{"formula": "hexagonal intermetallic YCu₂In", "sg": "P6₃/mmc", "case": "compare: mixture", "xc": "RPBE", "bandgap computed using the RPBE functional [eV]": 0.00}
{"formula": "KBrO3", "sg": "R3m", "case": "compare: mixture", "xc": "RPBE", "bandgap computed using the RPBE functional [eV]": 4.42}
{"formula": "rhombohedral zirconium vanadium hydride ZrV₂H₃", "sg": "R3̄m", "case": "compare: mixture", "xc": "RPBE", "bandgap computed using the RPBE functional [eV]": 0.00}
{"formula": "tetragonal calcium tin antimonide Ca₂Sn₅Sb", "sg": "P4/mmm", "case": "compare: mixture", "xc": "RPBE", "bandgap computed using the RPBE functional [eV]": 0.00}